DFT results

Cu1 Ir1 Ti4(110) slab in P4/mmm, #123, 6.4 Å film by r2SCAN+SOC -> density of states within about 0.2 eV of the Fermi level 1.198 states/eV per atom
Au1 Ga1 Te2 in Ibam, #72, isolated sheet, 2 layers by HSE06+D3(BJ) -> calculated band gap 1.3 eV
NiAs-type ScTe by LDA -> density of states within about 0.4 eV of the Fermi level 0.764 states/eV per atom
Al2 C2 Mo1 Nb3(112̄0) slab in P3m1, #156, 4.6 Å film by r2SCAN+SOC -> density of states within about 0.2 eV of the Fermi level 0.437 states/eV per atom
In1 Mg1 Ni2, slab model of the (101̄0) surface, about 11 Å thick (on the ordered crystal's own axes) by HSE06 -> density of states within about 0.2 eV of the Fermi level 0.476 states/eV per atom
As1 Rh1 Zr1 in F4̄3m, #216 by DD-r2SCANH -> calculated widest gap near the Fermi level 1.710 eV, calculated gap between filled and empty levels 1.710 eV
C3 N1 Nb2 Ti2 in R3̄m, #166 by SevenNet-0 (machine-learned potential) (remark: without LO-TO splitting) -> highest zone-center phonon frequency 623 cm-1
Be1 Cd1 S4 Zn2 in Cm, #8, substitutional N on the S site (NS) (site 2 of 8), 6.25% N by r²SCAN -> lattice constant a 25.08 Å, lattice constant b 3.720 Å, lattice constant c 6.509 Å, mean distance from the doped site to its 4 nearest neighbours 1.966 Å, change in volume per atom -3.661 %